First-principles data

When a neutral In-on-Sc antisite in ScPd5In2 (space group I4/mmm) (32-atom cell, from the pure elements) is calculated with MACE-MPA-0 (machine-learned potential), the E_form is 1.22 eV.